First-principles data

r²SCAN+U gives Sr2CrTaO6 (Fm-3m) a gap slope with pressure of -23.6 meV/GPa, a calculated gap slope with log volume of 4.30 eV, a calculated least direct gap slope with log volume of 3.74 eV, a log moment slope with log volume of 0.21 and a hydrostatic bulk modulus of 182 GPa. DFT (r2SCAN) predicts that Au₄Pd₄Ti (I4/mmm) has a calculated band gap of 0.00 eV.